HSE12 predicts that Sc$_{3}$GeSe$_{2}$ in Immm (-3% strain applied along the [100] axis) has a D(E) averaged from about 0.2 eV below to about 0.2 eV above E$_{F}$ of 0.239 states/eV per atom, an E(ε) − E(0) of 7.979 meV atom⁻¹ and a uniaxial normal stress (compression negative) of -4.109 GPa.

optB86b-vdW predicts that V$_{5}$Ag in Cmmm has a D(E) averaged from about 0.2 eV below to about 0.2 eV above E$_{F}$ of 0.963 states/eV per atom.

DFT-LDA predicts that TaRuPtPd in Pmmm has a D(E) averaged from about 0.2 eV below to about 0.2 eV above E$_{F}$ of 0.663 states/eV per atom and a ⟨v$_{F}$⟩ of 3.469 10⁵ m/s.

MS-B86bl predicts that Sr$_{2}$CuO$_{3}$ in Immm has a D(E) averaged from about 0.2 eV below to about 0.2 eV above E$_{F}$ of 0.118 states/eV per atom.

BEEF-vdW predicts that hexagonal ZrO in P$\bar{6}$2m (applied [0001]–[1$\bar{1}$00] shear of +3.6%) has a D(E) averaged from about 0.2 eV below to about 0.2 eV above E$_{F}$ of 0.043 states/eV per atom, an E(ε) − E(0) of 6.577 meV atom⁻¹ and a tangential stress of 4.431 GPa.

DFT-LDA gives Zr2CO in R-3m a D(E) averaged from about 0.2 eV below to about 0.2 eV above E$_{F}$ of 0.298 states/eV per atom and a ⟨v$_{F}$⟩ of 6.623 10⁵ m/s.

AM05 predicts that Na$_{2}$NiZnO$_{4}$ in P2/m (+2.4% axial strain along [100] at fixed cross-section) has a D(E) averaged from about 0.2 eV below to about 0.2 eV above E$_{F}$ of 0.379 states/eV per atom.

r2SCAN+SOC predicts that HfNbGe$_{2}$ in Imm2 has a D(E) averaged from about 0.2 eV below to about 0.2 eV above E$_{F}$ of 0.750 states/eV per atom and a ⟨v$_{F}$⟩ of 2.559 10⁵ m/s.

r2SCAN meta-GGA gives PdSbAs in Pmn2$_{1}$ ((001)-plane biaxial strain: -0.8%) a D(E) averaged from about 0.2 eV below to about 0.2 eV above E$_{F}$ of 0.378 states/eV per atom, an E(ε) − E(0) of 1.781 meV atom⁻¹ and an average in-plane normal stress (+ tensile, − compressive) of -1.658 GPa.

r2SCAN meta-GGA gives TiNbVW in F$\bar{4}$3m a D(E) averaged from about 0.2 eV below to about 0.2 eV above E$_{F}$ of 1.608 states/eV per atom, a ⟨v$_{F}$⟩ of 3.859 10⁵ m/s, a direction-averaged Drude plasma frequency of 6.909 eV and a directionally averaged resistivity–mean free path product of 4.568 10⁻¹⁶ Ω m².

rev-vdW-DF2 predicts that HfSnSe$_{2}$Te$_{2}$ in P$\bar{3}$m1 has a D(E) averaged from about 0.2 eV below to about 0.2 eV above E$_{F}$ of 0.178 states/eV per atom, a G$_{VRH}$ of 17.82 GPa, a Young's modulus (Voigt–Reuss–Hill average) of 44.93 GPa, an elastic stiffness constant C$_{11}$ of 85.92 GPa, an elastic stiffness constant C$_{12}$ of 24.43 GPa and an elastic stiffness constant C$_{13}$ of 14.69 GPa.

HSE06+D3(BJ) predicts that Y$_{3}$N$_{2}$ in R$\bar{3}$m has a D(E) averaged from about 0.2 eV below to about 0.2 eV above E$_{F}$ of 0.418 states/eV per atom.

DFT-LDA gives Pt3Ni2Ag in P4/mmm a D(E) averaged from about 0.2 eV below to about 0.2 eV above E$_{F}$ of 1.412 states/eV per atom, a spin polarisation near the Fermi level of -14.29 % and a largest single-site spin moment (m$_{max}$) of 0.469 μB.

DFT-LDA gives rock salt GaTe in Fm$\bar{3}$m ((001)-plane biaxial strain: +2.25%) a D(E) averaged from about 0.2 eV below to about 0.2 eV above E$_{F}$ of 0.419 states/eV per atom, a ⟨v$_{F}$⟩ of 10.79 10⁵ m/s, an E(ε) − E(0) of 8.117 meV atom⁻¹ and an average in-plane normal stress (+ tensile, − compressive) of 2.333 GPa.

r2SCAN meta-GGA gives Ti$_{2}$GaAl in Fm$\bar{3}$m a D(E) averaged from about 0.2 eV below to about 0.2 eV above E$_{F}$ of 1.032 states/eV per atom and a ⟨v$_{F}$⟩ of 2.968 10⁵ m/s.

DFT-LDA gives HfPdAgAl in F$\bar{4}$3m (at 5 gigapascals) a D(E) averaged from about 0.2 eV below to about 0.2 eV above E$_{F}$ of 0.379 states/eV per atom and a ⟨v$_{F}$⟩ of 5.306 10⁵ m/s.